Simulation summary

At the GGA-PBEsol level, a thin (110)-oriented layer of AuCu (approximately 10 Å thick, with Ti on the outermost Au sites) shows a maximum spin magnetic moment on a single atom of 0.005 μ_B.